First-principles data

formula  symmetry  system  functional  result
CuAuSe2S2  #11  at 300 K  r2SCAN  median group velocity of heat-carrying phonons along the direction of highest thermal conductivity 1.6 km s⁻¹; median lifetime of phonons carrying heat along the best-conducting direction 35 ps
Sr3InP3  #62  at 600 K  r2SCAN+rVV10  median group velocity of heat-carrying phonons along the direction of highest thermal conductivity 1.6 km s⁻¹; median lifetime of phonons carrying heat along the best-conducting direction 4.4 ps
magnesium gallium selenide (MgGa2Se4)  #166  at 300 K  r2SCAN+rVV10  median group velocity of heat-carrying phonons along the direction of highest thermal conductivity 1.7 km s⁻¹; median lifetime of phonons carrying heat along the best-conducting direction 16 ps
Bi3InSn2Se8  C2/m  at 300 K  r2SCAN+rVV10  median group velocity of heat-carrying phonons along the direction of highest thermal conductivity 1.2 km s⁻¹; median lifetime of phonons carrying heat along the best-conducting direction 8.7 ps
BaAu2GeSe2S2  C2  at 300 K  r2SCAN+rVV10  median vg (heat carriers, lowest-κ direction) 0.82 km s⁻¹; median τ of heat-carrying phonons along the direction of lowest κ 14 ps
Ho(TeO3)Cl  Pnma  at 300 K  r2SCAN  median group velocity of heat-carrying phonons along the direction of highest thermal conductivity 2.0 km s⁻¹; median lifetime of phonons carrying heat along the best-conducting direction 4.9 ps
SrGe2O5  Cmce  at 300 K  r2SCAN  median group velocity of heat-carrying phonons along the direction of highest thermal conductivity 2.5 km s⁻¹; median lifetime of phonons carrying heat along the best-conducting direction 1.8 ps
SrEr2O4  #62  at 600 K  r2SCAN  median vg (heat carriers, lowest-κ direction) 2.0 km s⁻¹; median τ of heat-carrying phonons along the direction of lowest κ 7.9 ps
Pb2As3O6Br  #11  at 300 K  r2SCAN  median vg (heat carriers, lowest-κ direction) 0.91 km s⁻¹; median τ of heat-carrying phonons along the direction of lowest κ 6.8 ps
KCr3Se3  P63/m  at 300 K  r2SCAN  median group velocity of heat-carrying phonons along the direction of highest thermal conductivity 1.7 km s⁻¹; median lifetime of phonons carrying heat along the best-conducting direction 5.4 ps
CsScGeS3  #11  at 600 K  r2SCAN+rVV10  median vg (heat carriers, lowest-κ direction) 1.6 km s⁻¹; median τ of heat-carrying phonons along the direction of lowest κ 10 ps
indium(III) bromide (InBr3)  #12  at 600 K  r2SCAN+rVV10  median group velocity of heat-carrying phonons along the direction of highest thermal conductivity 1.2 km s⁻¹; median lifetime of phonons carrying heat along the best-conducting direction 5.1 ps